Calculated properties

r2SCAN+rVV10, against HSE06's band edges gives B on Si's site in Ag2SiSe3 in Cmc21 a defect's acceptor level, above the valence-band top of 0.12 eV and a defect's deepest level, from the nearer band edge of 0.12 eV.
r2SCAN, against HSE06's band edges gives the O interstitial in tetragonal Cu2GaAlS4 in I-4 a defect's acceptor level, above the valence-band top of 1.20 eV and a defect's deepest level, from the nearer band edge of 1.20 eV.
r2SCAN+rVV10, against HSE06's band edges predicts that a Ga dopant on a Ge site in triclinic Ge4SeS3 in P-1 has a defect's acceptor level, above the valence-band top of 0.55 eV and a defect's deepest level, from the nearer band edge of 0.55 eV.
r2SCAN, against HSE06's band edges predicts that Sb on Se's site in ZnBe3Se4 in P-43m has a defect's acceptor level, above the valence-band top of 1.71 eV and a defect's deepest level, from the nearer band edge of 1.71 eV.
a hydrogen-like model (on r2SCAN's band mass) gives the Br interstitial in monoclinic CuGaOS in P2_1/c (remark: a hydrogen-like estimate) a defect's acceptor level, above the valence-band top of 0.13 eV and a defect's deepest level, from the nearer band edge of 0.13 eV.
a hydrogen-like model (on r2SCAN+rVV10's band mass) gives a Sb dopant on a S site in 2H-WS2 (remark: a hydrogen-like estimate) a defect's acceptor level, above the valence-band top of 0.09 eV and a defect's deepest level, from the nearer band edge of 0.09 eV.
r2SCAN, against HSE06's band edges gives an Al dopant on a Si site in Zn2SiO4-IV a defect's acceptor level, above the valence-band top of 1.72 eV and a defect's deepest level, from the nearer band edge of 1.72 eV.
r2SCAN, against HSE06's band edges predicts that an As dopant on a S site in monoclinic Cu2ZnIn2S5 in Cm has a defect's acceptor level, above the valence-band top of 0.73 eV, a defect's deepest level, from the nearer band edge of 0.43 eV, a peak of the defect's emission of 0.59 eV and a defect's classical barrier to capture of 0.67 eV.
a hydrogen-like model (on r2SCAN+rVV10's band mass) predicts that Cd on Bi's site in Bi4As2Se3 in P-3m1 (remark: a hydrogen-like estimate) has a defect's acceptor level, above the valence-band top of 0.00 eV and a defect's deepest level, from the nearer band edge of 0.00 eV.
r2SCAN, against HSE06's band edges gives substitutional Pd in diamond-cubic Ge in Fd-3m a defect's acceptor level, above the valence-band top of 0.50 eV and a defect's deepest level, from the nearer band edge of 0.27 eV.
r2SCAN+rVV10, against HSE06's band edges predicts that a Ni dopant on an As site in rhombohedral As2Te2Se in R-3m (remark: relaxed again to a volume 8% larger than its try's) has a defect's acceptor level, above the valence-band top of 0.15 eV and a defect's deepest level, from the nearer band edge of 0.15 eV.
r2SCAN, against HSE06's band edges gives a Te dopant on a S site in 2H beta-CuSCN a defect's acceptor level, above the valence-band top of 2.62 eV and a defect's deepest level, from the nearer band edge of 0.58 eV.